First-principles data

Within MACE-MPA-0 (machine-learned potential), AlBiO3 [C2/m] is found to have a volume per atom of 12.7 Å^3/atom.
rhombohedral ZrB2C [R-3m] was studied in GGA-PBEsol, where its density of states within about 0.4 eV of the Fermi energy equals 0.299 states/eV per atom, its Hill shear modulus equals 119.0 GPa, its aggregate Young's modulus Y (VRH) equals 301.6 GPa, its elastic stiffness coefficient c11 equals 522.9 GPa, its elastic stiffness coefficient c12 equals 143.7 GPa and its elastic stiffness coefficient c13 equals 73.68 GPa.
Within HSE06+D3, trigonal In2TeSe [P3m1] (P3m1 ordering, 0% unlike pairs) is found to have a configurational energy relative to the ordered P-6m2 structure containing 33% unlike pairs of 0.018 meV per atom.
trigonal Sn3S3Se2Te [P3m1] was studied in r2SCAN+D3(BJ), where its formation enthalpy equals -0.42 eV/atom.